Calculated properties

According to DFT (r2SCAN), a (010)-oriented surface of Sb5Sc6Se [No. 12] (12.2 Å thick layer) has a surface energy of 1.1 J/m2.
According to r2SCAN+rVV10, the (11-20) surface of CoCuSn4 [R-3m] (8.8 Å film) has a surface energy of 0.9 J/m2.
According to hybrid DFT (HSE06), the (100) surface of Cr3Rh4 [I4/mmm] (3.9 Å film) (remark: doubtful: it includes the strain energy of another functional's geometry) has a surface energy of 2.4 J/m2.
At the MACE-MPA-0+D3(BJ) (machine-learned potential) level, the (001) surface of CaBi2O4 [C2/m] (18.3 Å film) shows a surface energy of 0.4 J/m2.
According to SevenNet-0 (machine-learned potential), a (11-20)-oriented surface of AsC2GaTi4 [No. 187] (4.6 Å thick layer) has a surface energy of 1.9 J/m2.
At the DFT (PBEsol) level, the (101) surface of Nb4ZnSi [P4/mcc] (3.9 Å film) shows a surface energy of 2.4 J/m2.
According to r2SCAN+SOC, the (110) surface of CdSnSb2 [I-42d] (18.4 Å film) (remark: doubtful: it includes the strain energy of another functional's geometry) has a surface energy of 0.5 J/m2.
According to DFT (r2SCAN), a (110)-oriented surface of IrMgNiSc [No. 216] (6.6 Å thick layer) has a surface energy of 1.7 J/m2.
According to PET-OMAD-S (machine-learned potential), the (110) surface of La2Pd2O5 [P42/m] (9.4 Å film) has a surface energy of 0.8 J/m2.
According to EAM (force field), the (100) surface of Pt8Ag [I4/mmm] (20.2 Å film) has a surface energy of 1.8 J/m2.
According to r2SCAN+SOC, a (010)-oriented surface of Bi3Se3Te [No. 11] (10.1 Å thick layer) (remark: doubtful: it includes the strain energy of another functional's geometry) has a surface energy of 0.2 J/m2.
According to vdW-DF3-opt2, a (100)-oriented surface of AuCuSi2Sr [No. 119] (6.4 Å thick layer) (remark: doubtful: it includes the strain energy of another functional's geometry) has a surface energy of 1.2 J/m2.
At the HISS level, the (001) surface of Ag4SnSe5 [I4/m] (8.2 Å film) (remark: doubtful: it includes the strain energy of another functional's geometry) shows a surface energy of 0.3 J/m2.
According to HISS, a (110)-oriented surface of InMg5Rh4 [No. 123] (6.6 Å thick layer) (remark: doubtful: it includes the strain energy of another functional's geometry) has a surface energy of 1.5 J/m2.
At the DFT (PBEsol) level, the (100) surface of BaNi2SnSb [P4/nmm] (9.0 Å film) shows a surface energy of 0.9 J/m2.
At the hybrid DFT (HSE06) level, a (100)-oriented surface of Br5Cs2ITi [No. 107] (11.5 Å thick layer) shows a surface energy of 0.1 J/m2.
At the MACE-MPA-0 (machine-learned potential) level, a (10-11)-oriented surface of GeSb2Se2Te2 [No. 166] (10.6 Å thick layer) shows a surface energy of 0.1 J/m2.
At the HISS level, the (101) surface of CrIr [P4/mmm] (4.3 Å film) (remark: doubtful: it includes the strain energy of another functional's geometry) shows a surface energy of 2.8 J/m2.
At the hybrid DFT (HSE06) level, the (100) surface of BaAl2Ge2 [I4/mmm] (8.5 Å film) (remark: doubtful: it includes the strain energy of another functional's geometry) shows a surface energy of 0.8 J/m2.
At the MACE-MPA-0 (machine-learned potential) level, a (100)-oriented surface of FeLaRuSi2 [No. 119] (4.1 Å thick layer) shows a surface energy of 1.6 J/m2.
At the PET-OMat-S (machine-learned potential) level, a (110)-oriented surface of ordered FeGe0.5Si0.5 [No. 123] (7.9 Å thick layer) shows a surface energy of 1.2 J/m2.
At the MACE-MPA-0 (machine-learned potential) level, the (100) surface of Na2CdGeO4 [I-4] (10.3 Å film) shows a surface energy of 0.8 J/m2.
According to PET-OMat-S (machine-learned potential), a (001)-oriented surface of Ga2NY4 [No. 139] (7.4 Å thick layer) has a surface energy of 0.6 J/m2.
According to DFT (r2SCAN), a (100)-oriented surface of MgO2Sn [No. 40] (14.5 Å thick layer) has a surface energy of 0.7 J/m2.